crystal	space group	theory	states at the Fermi level [per eV per atom]
ZnNiMg₂	Imm2	r²SCAN	0.37
RhRuSrB₂	I4̄m2	r²SCAN	0.33
NbV6Mo	Amm2	r²SCAN	1.30
ZnZr₂Hf	P4/mmm	r²SCAN	1.04
Zr₃Te₂S₄	P3m1	r2SCAN+rVV10	0.12
NiTa₂P	Amm2	r²SCAN	0.39
ScMnPd6	P4/mmm	r²SCAN	0.82
SnPd₄B	Cmc2₁	r²SCAN	0.36
GaZnAg	C2/m	r²SCAN	0.29
La6AsO12	R-3	r²SCAN	0.48
Al₂ZnNb	I4̄m2	r²SCAN	0.35
Ag₈BaSe₆	R3̄	r2SCAN+rVV10	0.72